Mn₅Cr₃Ti₄ [Amm2], (100) slab, terminated by half a plane of Cr, with Ti and CrMn₂ beneath
functional: r2SCAN meta-GGA
work function: 3.2 eV

PtFe₅ [Cmmm], (001) slab, Fe₂Pt-terminated, with 3 Fe beneath
functional: r2SCAN meta-GGA
work function: 4.9 eV

Pb₂Ag₅O₆ [P3̄1m], (0001) slab, terminated by half a plane of Pb, with 3 O beneath
functional: r2SCAN meta-GGA
work function: 4.8 eV

MoHfSi [Pnma], (100) slab, Si-terminated, with Mo beneath
functional: r2SCAN meta-GGA
work function: 4.7 eV

NiNb4S8 [P63/mmc], (10-11) surface, ending in half a plane of S over 2 S and 4 Nb
functional: r2SCAN meta-GGA
work function: 5.3 eV

PtNbGe [Pnma], (100) slab, Nb-terminated, with Pt beneath
functional: r2SCAN meta-GGA
work function: 3.8 eV

In₂La [Imma], (001) slab, La-terminated, with 2 In beneath
functional: r2SCAN meta-GGA
work function: 2.8 eV

CaIn2 [P63/mmc], (10-10) surface, ending in half a plane of Ca over In
functional: r2SCAN meta-GGA
work function: 3.3 eV

Ir₃Ge₇ [Im3̄m], (100) slab, terminated by Ir (out of IrGe₄), with half a plane of Ge, 4 Ge (out of IrGe₄) and Ir₄Ge₄ beneath
functional: r2SCAN meta-GGA
work function: 4.7 eV

CuRh₄Sc₃ [R3̄m], (0001) slab, Sc-terminated, with Rh beneath
functional: r2SCAN meta-GGA
work function: 2.8 eV

CsCl-type HgHo, (111) slab, Hg-terminated, with Ho beneath
functional: r2SCAN meta-GGA
work function: 3.9 eV

Zr6MnGe2 [P-62m], (11-20) surface, ending in 2 Zr over MnGe2
functional: r2SCAN meta-GGA
work function: 3.4 eV

Ca3Ru2O7 [P2/c], (001) surface, ending in O (out of CaO) over Ca (out of CaO), O, RuO, CaO, RuO, O, CaO, CaO and O
functional: r2SCAN meta-GGA
work function: 3.8 eV

Ni₂SrP₄ [Fddd], (111) slab, Sr-terminated, with 2 P beneath
functional: r2SCAN meta-GGA
work function: 3.3 eV

HgCu₂GeTe₂S₂ [Fmm2], (001) slab, terminated by half a plane of Cu, with 2 S beneath
functional: r2SCAN meta-GGA
work function: 5.3 eV

Ga₄Pd₃IrLa₂ [P4̄m2], (001) slab, La-terminated, with Ga beneath
functional: r2SCAN meta-GGA
work function: 2.0 eV

GaAgPdMg [F4̄3m], (111) slab, Ag-terminated, with Ga beneath
functional: r2SCAN meta-GGA
work function: 4.0 eV

Cs2Mo3As3 [P-6m2], (10-10) surface, ending in 2 Cs over As
functional: r²SCAN+rVV10
work function: 1.7 eV

Mg4IrPdSi2 [P-6m2], (10-11) surface, ending in half a plane of Mg over MgSi and Pd
functional: r2SCAN meta-GGA
work function: 3.4 eV

InNi₃ [Pm3̄m], (110) slab, terminated by 2 Ni, with NiIn beneath
functional: r2SCAN meta-GGA
work function: 4.3 eV

Mg2Ir2Ge [Immm], (101) surface, ending in Ge over Mg
functional: r2SCAN meta-GGA
work function: 4.3 eV

Ni₃O₈ [R3̄], (011̄2) slab, terminated by half a plane of NiO₂, with O beneath
functional: r2SCAN meta-GGA
work function: 6.2 eV

Al₅AuPtBa [Imm2], (011) slab, Ba-terminated, with Al beneath
functional: r2SCAN meta-GGA
work function: 1.9 eV

Al₈Fe₄Nd [I4/mmm], (110) slab, terminated by half a plane of NdFe₂, with 2 Al beneath
functional: r2SCAN meta-GGA
work function: 3.3 eV

Ag₂Na [Fd3̄m], (110) slab, NaAg-terminated, with Ag beneath
functional: r2SCAN meta-GGA
work function: 3.0 eV

CuPtRhMg₃Y₃ [P6̄], (0001) slab, Mg₃RhPt-terminated, with Y₃Cu beneath
functional: r2SCAN meta-GGA
work function: 3.6 eV

AlAuCa [Pnma], (101) slab, CaAu-terminated, with Ca beneath
functional: r2SCAN meta-GGA
work function: 2.8 eV

Ba5Ga2Al3Sn [P-6m2], (0001) surface, ending in Ba over BaGa
functional: r2SCAN meta-GGA
work function: 2.2 eV

Al₂Pt₃La [P6/mmm], (112̄1) slab, terminated by half a plane of Pt, with LaPt₂Al₂ beneath
functional: r2SCAN meta-GGA
work function: 3.9 eV

SrAl2Ge2 [P-3m1], (10-10) surface, ending in AlGe over AlGe
functional: r2SCAN meta-GGA
work function: 5.2 eV

K3Cu2F7 [I4/mmm], (103) surface, ending in F over half a plane of K and CuF
functional: r2SCAN meta-GGA
work function: 4.8 eV

Mo₃B₂ [P4/mbm], (110) slab, terminated by half a plane of B, with Mo₂B₂ beneath
functional: r2SCAN meta-GGA
work function: 5.0 eV